Crystal; Space group; System; Theory; Remark; Result
TiN(111) with a full layer of F in place of the next N layer, with adsorbed O3; -; 1.08 intact molecules per nm²; r²SCAN+rVV10; "an idealized termination; at best metastable, as a reacted form is lower in r2SCAN+rVV10; a bond of the surface opens"; "net Bader charge of the adsorbate -1.24 e; Δφ upon adsorption 0.83 eV"
wurtzite CdS; P63mc; interstitial Au; HSE06; "a lower state may be missing; this method missed its lab check"; "highest stable charge q 1 e; lowest stable charge state 0.00 e"
WSi2; -; (4 3 -1)-oriented surface, C11b structure, unreconstructed, vicinal to (110), lowest-energy step termination in PBEsol at midway chemical potentials, least-coordinated atom Si with 5 neighbours, stoichiometric; PBEsol; not checked against measurements; workfunction 4.5 eV
monoclinic HfO2; P21/c; Ca on Hf's site next to W on Hf's site, charge +1, spin 1/2, about C1 symmetry, nucleus: O with 3 Hf at 2.04 to 2.16 Å, 2.61 Å from the atom with the most spin; HSE06; this charge is never the stable one; "principal component of A(¹⁷O) with the smallest absolute value -0.14 MHz; ¹⁷O HFC principal value A_ii (second largest in magnitude) -0.66 MHz; oxygen-17 hyperfine interaction tensor eigenvalue farthest from zero -47.2 MHz; core-polarization contribution to the ¹⁷O isotropic hyperfine coupling constant 13.2 MHz"